Calculated properties

Ca5Mg (P-6m2)
functional: HSE06 hybrid DFT
electronic density of states near the Fermi level (within about 0.4 eV): 0.912 states/eV per atom

SrAu4Sn (F-43m), La substituting for Sr, 1 in 4
functional: BLYP
remark: doubtful
substitution energy: -0.24 eV

Rb2ReBr6 (Fm-3m)
functional: DFT-LDA
remark: not the ground state
maximum atom-resolved spin moment: 2.047 Bohr magnetons

Cd2Au2InSn (P-4m2)
functional: DFT-LDA
electronic density of states near the Fermi level (within about 0.4 eV): 0.354 states/eV per atom

In5Ga3Te4Se4 (Cm), 2D sheet, 2 layers
functional: r²SCAN+D3(BJ)
theoretical band gap Eg: 1.02 eV

Ti3Nb2Ru5(110) slab (P4/mmm), 6.5 Å film
functional: DFT (PBEsol)
surface energy per unit area: 2.61 J m⁻²

TiNb2C (P63/mmc), (10-10) surface, 8.0 Å film
functional: r²SCAN+SOC
remark: doubtful: it includes the strain energy of another functional's geometry
surface energy per unit area: 2.67 J m⁻²

Sn3Ge2Si3 (P3m1), neutral Ge vacancy (next to 4 Si), 32-atom cell, from the pure elements
functional: DFT (PBEsol)
remark: doubtful: the cell's symmetry or starting geometry may have kept it from a lower structure
E_f: 1.38 eV

Pb4SnSTe4 (C2/m)
functional: r2SCAN meta-GGA
unit-cell parameter a: 7.826 angstrom
unit-cell parameter b: 4.519 angstrom
cell parameter along the c axis: 18.61 angstrom

Bi2Sb4S4Te5, 2D sheet
functional: HSE06 hybrid DFT
conduction band minimum below the vacuum level: 4.47 eV

Mo3WO6 (R3)
functional: r2SCAN meta-GGA
formation energy: -1.85 eV per atom

ScHfIrCu (F-43m)
functional: vdW-DF-cx
electronic density of states near the Fermi level (within about 0.2 eV): 0.693 states/eV per atom
Fermi-surface average of vF: 3.958 10⁵ m/s

LaAgOSe(100) slab (P4/nmm), 4.1 Å film
functional: r2SCAN meta-GGA
conduction band minimum below the vacuum level: 3.15 eV

CaCuAl(100) slab (I4/mmm), 6.5 Å film
functional: optB88-vdW
remark: doubtful: it includes the strain energy of another functional's geometry
surface energy per unit area: 0.96 J m⁻²

CrAl12 (Im-3), (001) surface, 7.5 Å film
functional: r2SCAN meta-GGA
work function Φ: 4.06 eV

Zr3Ti2Ag(110) slab (P4/mmm), 8.7 Å film
functional: MACE-MPA-0 (machine-learned potential)
surface energy per unit area: 1.40 J m⁻²

HfWSi2C4 (P3m1)
functional: r2SCAN meta-GGA
unit-cell parameter a: 3.207 angstrom
cell parameter along the c axis: 11.02 angstrom

As2Se3 (C2/m)
functional: r²SCAN+D3(BJ)
theoretical band gap Eg: 0.72 eV
observed: As2Se3 (amorphous): optical gap 1.76 eV (300 K, liquid quenched)

In4GaP3As2 (Imm2)
functional: r2SCAN meta-GGA
V/N: 25.6 A^3/atom

Co2PtCu4Al3 (P3m1), neutral platinum antisite on the aluminum site (11-fold site), 30-atom cell
functional: PBEsol+DMFT
largest lasting magnetic moment of any d shell in the paramagnetic regime: 1.034 Bohr magnetons
max. d-shell μ_inst: 1.635 Bohr magnetons

Ba3Pd4Zn4 (I-42m), gold on the zinc site, 1 in 12
functional: r2SCAN meta-GGA
unit-cell parameter a: 8.035 angstrom
cell parameter along the c axis: 8.021 angstrom
average bond length at the dopant site (4 nearest neighbors): 2.854 angstrom
change in average atomic volume: 0.688 %

BaAu2Sn (P63/mmc), copper on the gold site, 25% Cu
functional: DFT (PBEsol)
electronic density of states near the Fermi level (within about 0.4 eV): 0.451 states/eV per atom

SrAlSiH, (11-20) surface slab, about 8 Å thick, with Cl for the outermost H
functional: HSE06 hybrid DFT
theoretical band gap Eg: 1.15 eV

magnesium orthogermanate (Mg2GeO4) (Imma), gallium on the germanium site, 1 in 4
functional: BLYP
net spin magnetisation per cell: 0.999 Bohr magnetons
maximum atom-resolved spin moment: 0.139 Bohr magnetons